Computed values

When MoCl5 adsorbed on a full inhibitor layer of trichloro(propyl)silane (bound by Si(nPr)Cl3 + H* → SiC3H7Cl2* + HCl; 2.6 per nm²) on a-Si₃N₄ with 4.3 NH₂/nm² and 4.3 NH/nm² (supercell area of 1.16 nm²) is calculated with r2SCAN+rVV10 (remark: not checked against measurements; one patch of a glass that a learned potential made; the slab has a lower form), the molecular adsorption energy (negative if bound) is -0.76 eV.
We ran rev-vdW-DF2//r2SCAN+rVV10 on tricarbonyl(trimethylenemethane)ruthenium adsorbed on a full inhibitor layer of butylphosphonic acid (bound by BuPO3H2 + OH* → PC4H10O3* + H2O; 5.4 per nm²) on a-Al₂O₃ (7.2 OH/nm²) (supercell area of 1.11 nm²) (remark: not checked against measurements; one patch of a glass that a learned potential made; the reference layer relaxed to a lower form; the slab has a lower form) and found that its molecular adsorption energy (negative if bound) is -0.49 eV.
When bis(cyclopentadienyl)cobalt adsorbed on a full inhibitor layer of (dimethylamino)trimethylsilane (bound by SiMe3(NMe2) + H* → SiC3H9* + C2H7N; 2.8 per nm²) on a-SiO₂ (4.1 OH/nm²) (supercell area of 1.45 nm²) is calculated with rev-vdW-DF2//r2SCAN+rVV10 (remark: not checked against measurements; one patch of a glass that a learned potential made; the slab has a lower form), the molecular adsorption energy (negative if bound) is -0.45 eV.
We ran r2SCAN+rVV10 on MoCl5 adsorbed on a full inhibitor layer of pyridine (bound by pyridine → C5H4N* + ½ H2; 4.6 per nm²), less one molecule per cell, on bare Mo(110) surface (supercell area of 1.54 nm²) (remark: not checked against measurements; the adsorbed precursor is ionized, so this holds only at about one per cell) and found that its molecular adsorption energy (negative if bound) is -2.58 eV.
We ran r2SCAN+rVV10 on RuO4 adsorbed on a full inhibitor layer of butylphosphonic acid (bound by BuPO3H2 → PC4H10O3* + ½ H2; 5.7 per nm²), less one molecule per cell, on bare Ru(0001) surface (supercell area of 1.57 nm²) (remark: not checked against measurements; it binds more strongly between the inhibitors; the adsorbed precursor is ionized, so this holds only at about one per cell; the reference layer relaxed to a lower form) and found that its molecular adsorption energy (negative if bound) is -1.42 eV.
We ran optB88-vdW//r2SCAN+rVV10 on bis(ethylcyclopentadienyl)ruthenium adsorbed on a full inhibitor layer of butylphosphonic acid (bound by BuPO3H2 → PC4H10O3* + ½ H2; 5.4 per nm²) on bare W(110) (1.48 nm² cell) (remark: not checked against measurements) and found that its molecular adsorption energy (negative if bound) is -0.75 eV.
We ran r2SCAN+rVV10 on thiophene adsorbed on a-HfO₂ (6.7 OH/nm²) (supercell area of 1.19 nm²) (remark: not checked against measurements; one patch of a glass that a learned potential made) and found that its molecular adsorption energy (negative if bound) is -0.78 eV.
When H2O adsorbed on a full inhibitor layer of pyridine (bound by pyridine → C5H4N* + ½ H2; 4.5 per nm²) on pristine TiN(100) (supercell area of 1.78 nm²) is calculated with r2SCAN+rVV10 (remark: this method missed its lab check on layers' densities and losses), the molecular adsorption energy (negative if bound) is -1.00 eV.